DFT results

At the r²SCAN level, La4Ag3Sn (I4/mmm) shows a shear modulus of 14.9 GPa, a Young's modulus of 41.1 GPa, a Poisson ratio of 0.37, a density of 7.21 g/cm³, a hydrostatic bulk modulus of 54.3 GPa and a universal anisotropy index of 1.3.
According to r²SCAN, W3Sc2Si4 (Pnma, #62) has a shear modulus of 111 GPa, a Young's modulus of 280 GPa, a Poisson ratio of 0.26, a density of 8.98 g/cm³, a hydrostatic bulk modulus of 192 GPa and a universal anisotropy index of 0.11.
At the r²SCAN level, TaCu (P4/nmm) shows a shear modulus of 39.4 GPa, a Young's modulus of 110 GPa, a Poisson ratio of 0.40, a density of 13.7 g/cm³, a hydrostatic bulk modulus of 186 GPa and a universal anisotropy index of 3.2.
At the r2SCAN+rVV10 level, HgC12N6H8Cl2 (P-1, #2) shows a shear modulus of 5.4 GPa, a Young's modulus of 14.4 GPa, a Poisson ratio of 0.33, a density of 2.53 g/cm³, a hydrostatic bulk modulus of 12.7 GPa and a universal anisotropy index of 6.0.
At the r2SCAN+rVV10 level, Cd5TeS4 (I-4m2) shows a shear modulus of 15.0 GPa, a Young's modulus of 41.4 GPa, a Poisson ratio of 0.38, a density of 5.08 g/cm³, a hydrostatic bulk modulus of 57.8 GPa and a universal anisotropy index of 1.3.
According to r²SCAN, alpha-Zr5Si4 has a shear modulus of 88.8 GPa, a Young's modulus of 220 GPa, a Poisson ratio of 0.24, a density of 5.67 g/cm³, a hydrostatic bulk modulus of 140 GPa and a universal anisotropy index of 0.03. Experimentally, it has a density of 5.682 g/cm³ (X-ray).
At the r²SCAN level, sodium peroxydisulfate (P-1, #2) shows a shear modulus of 18.3 GPa, a Young's modulus of 46.9 GPa, a Poisson ratio of 0.28, a density of 2.58 g/cm³, a hydrostatic bulk modulus of 34.2 GPa and a universal anisotropy index of 1.5. As measured, it has a density of 2.4 g/cm³ (298 K).
According to r²SCAN, Gd3ScO (Pm-3m) has a shear modulus of 35.1 GPa, a Young's modulus of 88.8 GPa, a Poisson ratio of 0.27, a density of 7.42 g/cm³, a hydrostatic bulk modulus of 63.5 GPa and a universal anisotropy index of 0.73.
At the r²SCAN level, L21 InAu2Tm shows a shear modulus of 24.6 GPa, a Young's modulus of 68.5 GPa, a Poisson ratio of 0.39, a density of 13.8 g/cm³, a hydrostatic bulk modulus of 108 GPa and a universal anisotropy index of 2.2.
According to r²SCAN, AgPdP2O7 (C2) has a shear modulus of 41.6 GPa, a Young's modulus of 111 GPa, a Poisson ratio of 0.34, a density of 4.86 g/cm³, a hydrostatic bulk modulus of 111 GPa and a universal anisotropy index of 1.9.
At the r2SCAN+rVV10 level, orthorhombic barium chloride shows a shear modulus of 14.7 GPa, a Young's modulus of 38.9 GPa, a Poisson ratio of 0.32, a density of 3.99 g/cm³, a hydrostatic bulk modulus of 36.2 GPa and a universal anisotropy index of 0.32. When BaCl2 (Pnma) is measured, the density is 3.9 g/cm³ (given as relative density) and the bulk modulus is 47.2 GPa.
At the r²SCAN level, NbCa3O6 (R-3, #148) shows a shear modulus of 38.1 GPa, a Young's modulus of 102 GPa, a Poisson ratio of 0.34, a density of 3.58 g/cm³, a hydrostatic bulk modulus of 109 GPa and a universal anisotropy index of 0.27.